{"compound": "face-centered cubic Pd (111)", "system": "9.0 Å thick", "method": "DFT (PBEsol)", "E_surf [J/m2]": 1.73, "experiment": "Pd (fcc, Fm-3m): mean surface energy 2.1 J/m²"}
{"compound": "Al1 As3 Sc2", "space_group": "Immm", "method": "DFT (PBE)", "average volume per atom [Å³ per atom]": 20.1}
{"compound": "TiSiC2", "space_group": "P3m1", "method": "DFT-LDA", "calculated largest eigenvalue gap in the neighborhood of the Fermi level [eV]": 0.369, "calculated ε(lowest unoccupied) − ε(highest occupied) [eV]": 0.369}
{"compound": "Al3GaAs4", "space_group": "P-43m", "method": "DFT (PBE)", "calculated band gap [eV]": 1.02, "experiment": "Ga0.25Al0.75As (alloy, F-43m): band gap 2.0 eV (300 K, indirect, Schottky barrier photoresponse)"}